Calculated properties

Within r2SCAN, AuNi2Si4 [R-3m] is found to have a ρλ product along the least favorable axis of 43.2 ×10⁻¹⁶ Ω m².